Simulation summary

Ag substituting for Mg in MgZnO2 (Pmc21) (1 in 8) was studied in AM05 (remark: doubtful: it includes the strain energy of another functional's geometry), where its substitution energy equals 6.37 eV.
Within GGA-PBEsol, Ti2GaAs3 (P-6m2) is found to have a density of states within about 0.4 eV of the Fermi level of 0.602 states/eV per atom.